Formula, Case, Theory, Remark, Result
"1,2,4-triazole adsorbed on hydroxylated α-Al2O3(0001), with 15.3 bridging OH per nm²", "adsorbed as the whole molecule, 0.73 per square nanometre", r2SCAN+rVV10, -, "shortest N-H···O hydrogen bond length, from adsorbate H to acceptor O 1.62 Å; largest-magnitude change in N-H bond length on adsorption (signed) 0.048 Å; largest-magnitude change in C-N bond length on adsorption (signed) -0.009 Å; largest-magnitude change in N-N bond length on adsorption (signed) 0.002 Å"
"SiPh(OMe)3 adsorbed on TiN(111), with a full layer of O in the places of the next N, and H on one O in three", "coverage 0.62 per nm², intact", r2SCAN+rVV10, an idealized termination, "shortest hydrogen bond donated by surface O-H groups, H···O distance 1.76 Å; largest-magnitude change in C-O bond length on adsorption (signed) 0.018 Å; largest-magnitude change in Si-O bond length on adsorption (signed) 0.014 Å"
"H₂O₂ on hydroxylated rutile SnO₂(110) (4.7 terminal OH, 4.7 bridging OH per nm²)", "adsorbed as the whole molecule, 0.78 per square nanometre", r2SCAN+rVV10, -, "shortest hydrogen bond donated by surface O-H groups, H···O distance 1.71 Å; largest-magnitude change in O-H bond length on adsorption (signed) 0.024 Å; largest-magnitude change in O-O bond length on adsorption (signed) -0.001 Å"
Ge(OMe)4 adsorbed on α-cristobalite SiO2(101) with 4.9 single silanols per nm², "adsorbed as the whole molecule, 0.61 per square nanometre", r2SCAN+rVV10, -, "shortest hydrogen bond donated by surface O-H groups, H···O distance 1.79 Å; largest-magnitude change in C-O bond length on adsorption (signed) 0.019 Å"
"MeSO3H adsorbed on hydroxylated anatase TiO2(001), with 4.7 terminal OH per nm²", "adsorbed as the whole molecule, 0.78 per square nanometre", r2SCAN+rVV10, "the real surface's reconstruction is left out; at best metastable, as a reacted form is lower in r2SCAN+rVV10", minimum H···O distance of the O–H···O hydrogen bonds donated by the adsorbate 1.51 Å; largest-magnitude change in O-H bond length on adsorption (signed) 0.061 Å; largest-magnitude change in S-O bond length on adsorption (signed) -0.060 Å
tBuNH2 adsorbed on β-Si3N4(0001) with 6.0 NH2 and 6.0 NH per nm², "adsorbed as the whole molecule, 0.67 per square nanometre", r2SCAN+rVV10, -, minimum H···N distance of the N–H···N hydrogen bonds donated by the adsorbate 2.04 Å
"NF3 adsorbed on 4H-SiC(0001), with one OH on each top Si atom", "coverage 1.02 per nm², intact", r2SCAN+rVV10, an idealized termination, d_min(H···N) for O-H···N hydrogen bonds donated by the surface 2.37 Å; largest-magnitude change in F-N bond length on adsorption (signed) -0.001 Å
"Ta(NtBu)(NEt2)3 adsorbed on hydroxylated monoclinic HfO2(-111), with 2.3 terminal OH, 2.3 bridging OH and 2.3 H2O per nm²", "adsorbed as the whole molecule, 0.57 per square nanometre", r2SCAN+rVV10, -, d_min(H···N) for O-H···N hydrogen bonds donated by the surface 1.59 Å; largest-magnitude change in Ta-N bond length on adsorption (signed) 0.073 Å; largest-magnitude change in C-N bond length on adsorption (signed) 0.012 Å